* hexagonal Sr<sub>2</sub>Ag<sub>3</sub>Sb (P-6m2): r²SCAN density 6.19 g/cm³, energy above competing phases 73 meV/atom, cohesive energy 3.00 eV/atom, states at Fermi level 0.26 per eV per atom
* monoclinic Na<sub>3</sub>H(OH)<sub>2</sub> (C2): r²SCAN largest coupling of a longitudinal thickness vibration 3.4 %, largest longitudinal piezoelectric strain coefficient 10.3 pC/N, largest longitudinal piezoelectric stress coefficient 0.40 C/m², largest transverse coefficient e31,f of a clamped film 0.40 C/m², largest longitudinal piezoelectric voltage coefficient 136.9 mV m/N, largest harvesting figure e31,f²/ε 2.2 GPa
* tetragonal ThZrF<sub>8</sub> (P-42m): r²SCAN net moment 0.00 μB per atom
* rhombohedral lead carbonate (R3m): HSE06 calculated band gap 4.90 eV [measured: PbCO3 (Pnma): band gap = 4.4 eV]